RPBE//rev-vdW-DF2 gives the reaction hfac* → CF2C(O)CHC(CF3)O* + F* on Al-terminated θ-CuAl2(001) (hfac: hexafluoroacetylacetonate) (remark: not checked against measurements; the surface itself rearranges) an energy change of the surface reaction, each species adsorbed on its own of -1.77 eV.

DFT (r2SCAN) gives an O atom (bonded to 1 In and 3 Zn; 3.19 Å from the defect) at interstitial H (charge +1; as a hydroxyl; nearest metals Zn at 2.6 Å, Zn at 2.6 Å, In at 2.6 Å, Zn at 2.8 Å and Zn at 2.8 Å) in a-In–Ga–Zn–O with cation ratio In:Ga:Zn = 5:1:6 (remark: not checked against measurements; a learned potential made the glass; includes a lasting rearrangement of the glass; without the cell's charged background, about 0.2 eV higher per unit of positive charge; with the core hole its sign may differ) an O 1s XPS binding energy shift (initial-state approximation) referenced to the mean of all O sites in the defect-free film of -0.32 eV and an initial-state O 1s core-level binding energy shift relative to the same atom in the defect-free structure of -0.04 eV.

ωB97M-V//r2SCAN+rVV10 gives H2O adsorbed on a full inhibitor layer of pivalic acid (bound by tBuCOOH + OH* → C5H9O2* + H2O; 3.3 per nm²) on non-crystalline HfO₂ with 6.7 surface OH groups per square nanometer (lateral cell area: 1.19 nm²) (remark: r2SCAN+rVV10 missed its lab check on layers' densities and losses; one patch of a glass that a learned potential made) an energy change on adsorption of the intact molecule (negative if bound) of -0.81 eV.

hybrid DFT (HSE06) gives oxygen-vacancy–fluorine complex near the interface of an amorphous Al₂O₃ film on amorphous InGaZn₄O₇ (at a depth of 0.7 Å in amorphous Al₂O₃ from interface 1) (remark: one site in one model) a total spin magnetisation in charge state +1 of 0.00 μB, a shortest interatomic distance from the F atom to a bonded neighbour, Al, charge state +1 of 1.721 Å and an IAO partial charge on F (charge state +1) of -0.59 e.

hybrid DFT (HSE06) gives amorphous indium zinc oxide (1:3 In:Zn) with one O replaced by N (O site, first-shell Zn at 1.96, 1.96, 2.00 and 2.05 Å in the undefected cell) (remark: a learned potential made the glass; not checked against measurements, and a related check on crystals missed; a single hole may be bound too weakly; one site in one model) a trap depth Ec − Et (+1/0) of 1.09 eV, a trap depth Ec − Et (0/−1) of 0.82 eV, a trap level Et − Ev (+1/0) of 1.04 eV and a trap level Et − Ev (0/−1) of 1.32 eV.

BEEF-vdW on rescaled rev-vdW-DF2 geometries gives subsurface interstitial F under the Si-terminated C54-TiSi2(111) surface (axes a < b < c, the most weakly bound atom of an adsorbed layer of 10.3 F atoms/nm² (7 per cell), with the others left on the surface, most stable site 2.15 to 4.3 Å deep) (remark: the same calculation in rev-vdW-DF2 missed its lab check on pure metals; the clean surface is partly reconstructed; the layer reconstructs the surface, and other reconstructions may be lower; metastable, as a structure with a displaced host atom lies lower) a ΔE relative to on-surface F of 4.25 eV.

ωB97X-D3(BJ) gives gaseous MnCpF⁻ (septet, anion of: (cyclopentadienyl)fluoromanganese) (remark: a ground state's spin is unsure; the ion may have a lower form) a net Hirshfeld charge on the Mn atom of 0.04 e, a Hirshfeld partial charge on the cyclopentadienyl (Cp) ligand of -0.59 e, a net Hirshfeld charge on the F atom of -0.45 e, a net Hirshfeld spin population at the Mn site of 5.55, a Hirshfeld spin density on the cyclopentadienyl ligand of 0.31 and a net Hirshfeld spin population at the F site of 0.14.

DFT (r2SCAN) predicts that an O atom (bonded to 2 In, 1 Ga and 1 Zn; 2.53 Å from the defect) at an O vacancy holding two H (charge 0; as two H on metals; the missing O was bonded to 2 In and 2 Zn; nearest metals Zn at 2.1 Å, In at 2.2 Å, Zn at 2.6 Å, In at 3.2 Å and Ga at 3.4 Å) in amorphous InGaZnO4 of low density (5.24 g/cm³) (remark: such values missed their lab check; a learned potential made the glass; includes a lasting rearrangement of the glass) has a ¹⁷O quadrupolar coupling constant C_Q of 0.90 MHz and an electric field gradient asymmetry parameter of 0.65.

r2SCAN on r2SCAN+rVV10 geometries gives a C atom (bonded to 3 H and C; one of 6 alike) of gaseous triisopropoxoaluminium (Al(OiPr)3) (isolated molecule) a ground-state Bader charge of C of 0.04 e and a q_Bader(C) with the core hole (hole charge included) of -1.13 e.

harmonic transition-state theory on optB88-vdW//rev-vdW-DF2 gives the reaction Al(EtCp)I2* → Al(EtCp)I* + I* on Al/Co-terminated CoAl(110) (remark: the same calculation in rev-vdW-DF2 missed its lab check on barriers; a bond is so stretched that an adsorbate may be little more than its pieces; the barrier may be far too high, as the path may not begin at the reactant's lowest pose) a log10(k1/s⁻¹), forward step, T = 200 °C of 5.7, a log10(k1/s⁻¹), forward step, T = 300 °C of 6.8 and a log10(k1/s⁻¹), forward step, T = 400 °C of 7.7.

a collision-limit estimate on CCSD(T)//PBE0-D3(BJ) gives the gas-phase reaction SiCl3I → SiCl2I + Cl (remark: not checked against measurements) a log10 of an upper bound on the high-pressure rate constant in s⁻¹ at 200 °C of -30.6, a log10 of an upper bound on the high-pressure rate constant in s⁻¹ at 300 °C of -22.2 and a log10 of an upper bound on the high-pressure rate constant in s⁻¹ at 400 °C of -16.3.

RPBE//rev-vdW-DF2 gives the formation of Al(N(CH₃)₂)F* and F* from Al(N(CH₃)₂)F₂* on the Al-terminated (110) facet of γ-phase TiAl (remark: this method puts whole depositions too far uphill) an energy change of the surface reaction, each species adsorbed on its own of 0.51 eV.

hybrid DFT (HSE06) gives Si-site Fe (Fe_{Si}) in zinc-blende Ge₀.₅Si₀.₅ (remark: this method missed its lab check on levels) a zero-phonon line energy E_ZPL for capture of an electron by the defect with charge 0 of 0.60 eV, a relaxation energy E_rel (electron capture, initial charge 0) of 0.07 eV, a PL peak position for radiative electron capture by the 0 charge state of 0.52 eV and a full width at half maximum of the emission band at 300 K for electron capture at charge 0 of 0.14 eV.

detailed balance with unit sticking on rev-vdW-DF2 gives the SiH₂Br₂ adsorbate on a Mo/Si-terminated (110) slab of tetragonal MoSi₂ (remark: this method missed its lab check on binding energies; a pose with a barely broken bond is lower; some starts fell apart, so it may be short-lived) a log10 of the thermal desorption rate constant k_des in s⁻¹ at 200 °C of -4.5, a log10 of the thermal desorption rate constant k_des in s⁻¹ at 300 °C of -0.8 and a log10 of the thermal desorption rate constant k_des in s⁻¹ at 400 °C of 1.8.

transition-state theory on r2SCAN+rVV10 gives the reaction SiMe3(NMe2) → SiMe3* + NMe2* (SiMe3(NMe2) = (dimethylamino)trimethylsilane) on hydroxylated w-ZnO(0001) with 5.6 bridging OH nm⁻² (in-plane cell area 1.08 nm², pressure of the gas 10 Pa) (remark: this method missed its lab check on sticking probabilities; includes a rearrangement of the surface; other bonds change too; the polar slab has an unscreened field; the product can fall back, so it assumes a further step that takes 1 s; the saddle may be that of another motion) a log10 of net reaction events per site per second at 150 °C, disregarding competing reactions of 0.8, a log10 of net reaction events per site per second at 250 °C, disregarding competing reactions of 0.0, a log10 of net reaction events per site per second at 350 °C, disregarding competing reactions of -0.9 and a log10 of net reaction events per site per second at 450 °C, disregarding competing reactions of -2.8.

HSE06 on r2SCAN geometries gives GaAs (F-43m) with C on 3.12% of the As sites (6.9×10²⁰ cm⁻³) (periodic array of neutral dopants, at the undoped r2SCAN lattice, no spin-orbit coupling) (remark: this method missed its lab check) an absorption-edge blueshift of 0.245 eV, an optical effective mass of the valence-band holes of 0.410 m₀ and an unscreened plasma frequency of 1.52 eV.

PBEsol ΔSCF on HSE06 geometries gives a Si atom (bonded to 3 O at 1.62 to 1.68 Å and 1 C at 1.85 Å; 2.6 Å from the defect's centre; 0.9 Å into the amorphous SiO2 from the interface at the C face (000-1) of 4H-SiC) at an O vacancy (charge -1; spin moment 1 μB; 1.7 Å into the amorphous SiO2 from the interface at the C face (000-1) of 4H-SiC) in a stack of 4H-SiC with SiO₂ films on its polar faces (remark: atoms' shifts narrowly missed their lab check; one small model of the interface; the frozen core made Si's shifts 12% too large in test molecules) a Si 2p chemical shift due to initial-state effects, relative to the same atom in the defect-free system of -0.59 eV and a final-state contribution to the Si 2p core-level shift relative to the same atom without the defect of -0.11 eV.

harmonic transition-state theory on rev-vdW-DF2 predicts that the reaction SiN(C(CH3)(NCH(CH3)2))(CH(CH3)2)* → iPr-amd* + Si* on Ni-terminated δ-Ni2Si(100) (axes b < a < c) (iPr-amd: N,N'-diisopropylacetamidinate) (remark: this method missed its lab check on barriers; the surface itself rearranges) has a log10(k1/s⁻¹), forward step, T = 200 °C of 2.8, a log10(k1/s⁻¹), forward step, T = 300 °C of 4.5, a log10(k1/s⁻¹), forward step, T = 400 °C of 5.7 and a log₁₀(k_−1/s⁻¹), reverse step, per site with θ = 1 for each reacting adsorbate, T = 300 °C of 6.3.

DFT (r2SCAN) predicts that a complex of B on a lattice site and Al on a lattice site (B_{Si}–Al_{Si}) in Si (most stable geometry for each charge state) has a trap level Et − Ev (0/−1) of 0.01 eV, a pressure coefficient of ε(0/-1) − EV of -4 meV/GPa and a rate of change with pressure of EC − ET for the (0/-1) level of -14 meV/GPa.

DFT (LDA) predicts that a (111) superlattice of perovskite SrTiO3 and CaHfO3 (1 and 1 cation planes in turn, stress-free) (remark: not checked against measurements) has an E − 0.5 E(perovskite SrTiO₃) − 0.5 E(perovskite CaHfO₃) of 129.9 meV per formula unit.

rev-vdW-DF2 gives the Ru(101̄5) surface reaction Ru(acac)3* → Ru(CH₃C(O)CHC(CH₂)O)(acac)2* + H* (acac: acetylacetonate) a C-H separation at the saddle point for the dissociating bond of 1.48 Å, a magnitude of the TS imaginary frequency with the slab atoms held fixed of 1013 1/cm, a q_Bader(ads) at the TS of -1.40 e and a ΔE_ZPE‡ for the forward reaction of -0.16 eV.

r2SCAN-D4//ωB97X-D3(BJ) predicts that the gas-phase dissociative electron attachment e⁻ + GeMe3(NEtMe) → GeMe3 + NEtMe⁻ (remark: not checked against measurements) has a thermodynamic threshold energy at 0 K of 2.39 eV.

ωB97M-V/SMD//B3LYP-D4 predicts that the aqueous-phase Si-H cleavage reaction between HF and the SiH₂(GeH₃)-H cluster representing SiGe (explicit solvation by 3 further H2O, 1 mol dm⁻³ etchant, by an associative mechanism) (remark: this method missed its lab check; in ωB97M-V/SMD it lies below a neighboring minimum, so is no barrier from that side) has a G(TS1) − ΣG(isolated reactants) at 25 °C (Si–F bond formation and 2 H transfers) of 72.4 kJ/mol.

ωB97M-V//ωB97X-D3(BJ) predicts that the gas-phase dissociative ionization e⁻ + pyrrolidine → NC4H8 + H⁺ + 2 e⁻ has a thermodynamic threshold energy at 0 K of 17.28 eV.

B3LYP-D4/C-PCM predicts that the second intermediate in the aqueous cleavage of the Si-O bond of SiF3-OSi(NH2)3 (a cluster model of silicon oxynitride) by HF2⁻ (3 further explicit waters, etchant at 1 mol/L, associative path; at this point: adduct) has a length of the Si–O bond to the leaving group of 1.787 Å.

PBEsol ΔSCF on HSE06 geometries gives a Si atom (bonded to 1 O at 1.62 Å, 1 N at 1.75 Å and 2 Si at 2.30 to 2.38 Å; 1.8 Å from the defect's centre; 0.8 Å into the Si from the interface) at an N dangling bond (backed by two Si) (charge 0; spin moment 1 μB; 0.2 Å into the Si from the interface) in a stack of nitrided Si(110)/SiO₂ stack (remark: atoms' shifts narrowly missed their lab check; one small model of the interface; the defect has rebonded away from its first site; the frozen core made Si's shifts 12% too large in test molecules) a Si 2p chemical shift due to initial-state effects, relative to the same atom in the defect-free system of 0.52 eV and a final-state contribution to the Si 2p core-level shift relative to the same atom without the defect of 0.19 eV.

rev-vdW-DF2 gives the Pt_Mo defect 2.4 Å beneath the Si-terminated (110) surface of Mo₃Si a Pt height above the topmost atoms of the clean surface of -2.39 Å, an off-site relaxation distance of platinum of 0.08 Å, a r(Pt–nearest Si) of 2.46 Å, a r(Pt–nearest Mo) of 2.60 Å, a net charge on platinum (Bader partitioning) of -1.17 e and a maximum atomic displacement d_max in the host of 0.26 Å.

optB88-vdW//rev-vdW-DF2 gives the surface reaction Al(CH₃)_ad → Al_ad + CH₃_ad on Mo(110) (remark: this method puts whole depositions too far uphill) an energy change of the surface reaction, each species adsorbed on its own of -0.03 eV.

r2SCAN+rVV10 gives one HF molecule in amorphous SiO₂ (densified) (site of lowest insertion energy in one supercell, nearest atom of the unperturbed glass 2.47 Å from its center, tightest contact H–O 1.57 Å) (remark: not checked against measurements; the glass is a bond-switching model) an incorporation energy relative to the isolated gas species (negative if bound) of -0.46 eV and a solution-energy zero-point correction ΔE_ZPE of 0.09 eV.

rev-vdW-DF2//r2SCAN+rVV10 predicts that Cl adsorbed on Ge(110):H, one H per top Ge atom (surface concentration 0.74E14 cm-2) (remark: not checked against measurements; a bond of the surface opens) has an adsorbate binding energy Eb (more negative = stronger binding) of -1.77 eV and an adsorption energy E_ads, with ½ E(Cl₂) as the adsorbate reference of -0.35 eV.

HISS predicts that an O vacancy holding two H in amorphous In-Ga-Zn oxide (In:Ga:Zn = 2:1:3) (mean over sites) (remark: a learned potential made the glass; not checked against measurements; a larger cell would probably lower r2SCAN's barrier at some sites) has a minimum elementary-step reaction barrier from two metal-coordinated H to one metal-coordinated H plus a hydroxyl (defect charge 0) of 1.31 eV.

B3LYP-D4/C-PCM gives the third transition state in the aqueous cleavage of the Si-O bond of SiF3-OSiH3 (a cluster model of SiO2) by water (helped by ethylenediamine) (3 further explicit waters, etchant at 1 mol/L, associative path; at this point: Si-O breaks and H transfer) a length of the Si–O bond to the leaving group of 2.456 Å and an imaginary frequency (absolute value) of 76 1/cm.